Simulation summary

* CuIn3P2Te2 in P-4m2, (001) face: r²SCAN+rVV10 (remark: may be polar) surface formation energy 1.03 J/m²
* cesium potassium molybdenum chloride (Cs2KMoCl6) in Fm-3m: HSE06 hybrid DFT computed electronic band gap 3.65 eV
* intermetallic Ho2Ni2Cd3 in Cmmm: r2SCAN meta-GGA formation energy from the elements -0.37 eV/atom
* calcium scandium oxide (CaSc2O4) in Pnma: r2SCAN meta-GGA ε_∞ 4.21, minimum optical vibrational frequency 106 1/cm, highest zone-centre vibrational frequency including the LO shift 716 1/cm, Pekar factor 1/ε_∞ − 1/ε_0 0.1876
* intermetallic Nb6MoRu in I4/mmm, (102) face: r²SCAN+rVV10 work function φ 3.73 eV
* Cu2HgSnTe3S in Cm: HSEsol total magnetic moment per atom 0.00 Bohr magnetons per atom
* lanthanum zirconium oxide (La2Zr2O7) in Fd-3m, (110) face: r2SCAN meta-GGA surface formation energy 1.34 J/m²
* 1T-GeI2: optB86b-vdW total magnetic moment per atom 0.00 Bohr magnetons per atom